First-principles data

When a nitrogen antisite on the boron site (NB) in hexagonal boron nitride (at the measured lattice, charge -1, spin 1/2, about Cs symmetry, nucleus: B with 3 N at 1.43 to 1.44 Å, 2.43 Å from the atom with the most spin, mean of 2 alike) is calculated with DFT-HSE06 (remark: a lower, rearranged state exists), the CQ(¹¹B) is 3.55 MHz, the asymmetry of the EFG tensor is 0.05, the net unpaired spin inside the atomic Voronoi polyhedron is 0.012 electrons, the s-projected spin magnetization within the atom's PAW sphere is 0.003 electrons and the integrated p spin density inside the atomic PAW sphere is 0.008 electrons.